Formula  Space group  Case  Method  Remark  Result
Zn2Hg4Se5Te  P3m1  +1% biaxial strain in the (10-10) plane  PET-MAD-S 1.6 (machine-learned potential)  -  strain energy 1.331 meV atom⁻¹; half-trace of the in-plane stress tensor (compression negative) 0.750 GPa
ZrSSe  P21/m  -  QSGW  -  calculated minimum direct energy gap 1.875 eV
WRb3O3F3  R3  +4.5% shear strain between [1-100] and [11-20]  HSE06 hybrid DFT  -  calculated Eg 6.15 eV
In2ScLaO6  R-3  -0.8% uniaxial strain along [11-20]  r2SCAN meta-GGA  -  lowest optical-branch frequency at the BZ center (negative for an imaginary mode) 104.2 1/cm; one-third of the trace of the high-frequency dielectric tensor 3.876; directionally averaged long-wavelength refractive index 1.969
CaPb3Te4  Cmmm  -  BEEF-vdW  doubtful  electron band mass 0.15 m₀
Fe7Pd  R-3m  -  DFT (PBEsol)  -  mean density of states in a window of roughly ±0.2 eV centred on EF 0.953 states/eV per atom; DOS spin polarization near EF -22.71 %; polycrystalline shear modulus in the Voigt-Reuss-Hill approximation 81.53 GPa; Young's modulus E in the Hill approximation 211.7 GPa; C11 292.6 GPa; C12 116.4 GPa
Ca4AsSeSCl  I-4m2  -  DFT-LDA  -  mean atomic volume 23.7 A^3/atom
GaIrHf  F-43m  -  r2SCAN meta-GGA  -  enthalpy of formation -0.72 eV atom⁻¹
Ni2ZrSc  Fm-3m  -  DFT (PBEsol)  -  mean atomic volume 15.6 A^3/atom
PtWTa2Se8  P3m1  -  v2-sregTM  -  mean density of states in a window of roughly ±0.4 eV centred on EF 0.522 states/eV per atom
ZnPdYLa  Amm2  -  DFT (PBEsol)  -  mean density of states in a window of roughly ±0.2 eV centred on EF 1.018 states/eV per atom; average Fermi velocity 2.649 10⁵ m/s; polycrystalline shear modulus in the Voigt-Reuss-Hill approximation 16.29 GPa; Young's modulus E in the Hill approximation 45.15 GPa; direction-averaged ωp 3.352 eV; direction-averaged ρλ 15.06 10⁻¹⁶ Ω m²
AlTa2B  P63/mmc  -  HISS+SOC  -  calculated Eg 0.00 eV